Calculated properties

ordered W0.5Mo0.5Te2 (Pmn2_1, no. 31), two-dimensional (2D) nanosheet, 1L | PBE+D3(BJ) | cleavage energy E_cl: 0.58 J m⁻²
MoSi2-type AlAu2 (I4/mmm), (001) surface, 17.5 Å film | PET-OMAD-S (machine-learned potential) | surface energy: 1.44 J m⁻²